Computed values

When the (10-10) surface of Au3CuIn2Sn6 (P-3m1) (7.6 Å film) is calculated with DFT-HSE06, the density of states within about 0.2 eV of the Fermi level is 0.288 states/eV per atom.
When the (100) surface of GaAlNAs (Pmn21) (8.7 Å film) is calculated with DFT-PBEsol, the electron affinity is 4.03 eV.
When Nb5Au (Cmmm) is calculated with DFT (LDA), the density of states within about 0.2 eV of the Fermi level is 0.924 states/eV per atom.
When the neutral point defect v_N (site 3 of 3) in hafnium titanium nitride (HfTi7N4) (Imm2) (36-atom cell, from the pure elements) is calculated with DFT-r2SCAN, the formation energy is 4.47 eV.
We ran DFT-PBEsol on the point defect W_Sb in enargite-type Cu3SbS4 (1 in 4) and found that its density of states within about 0.4 eV of the Fermi level is 0.296 states/eV per atom.
We ran HSE03 on the point defect Se_O in titanium oxide (Ti6O) (P-31c) (1 in 6) and found that its density of states within about 0.4 eV of the Fermi level is 0.565 states/eV per atom.
When a (0001)-oriented intermetallic Sc4HfAl2 surface (R-3m) (21.8 Å film) is calculated with DFT-PBEsol, the surface energy is 1.29 J/m2.
We ran r2SCAN+SOC on the neutral point defect Mo_Ir (site 2 of 2) in intermetallic VMoIr6 (P-6m2) (24-atom cell, from the pure elements) (remark: doubtful: it includes the strain energy of another functional's geometry) and found that its formation energy is 0.46 eV.